- Ni₂CuAl (I4/mmm), -0.5% biaxial strain in the (001) plane: r²SCAN near-Fermi-level density of states (DOS, window half-width ≈ 0.2 eV) 0.315 states/eV per atom, Fermi-surface average of vF 6.930 10⁵ m/s, E_strained − E_unstrained 0.303 meV/atom, avg. in-plane stress (+ = tension) -0.766 GPa
- Mg₂CuSn (F4̄3m): GGA-PBEsol near-Fermi-level density of states (DOS, window half-width ≈ 0.2 eV) 0.426 states/eV per atom
- Ti₂LiSb₃ (P4̄m2): PBEsol+SOC near-Fermi-level density of states (DOS, window half-width ≈ 0.2 eV) 0.763 states/eV per atom
- Y₂Pt₃Cu (R3̄m): LDA near-Fermi-level density of states (DOS, window half-width ≈ 0.2 eV) 0.510 states/eV per atom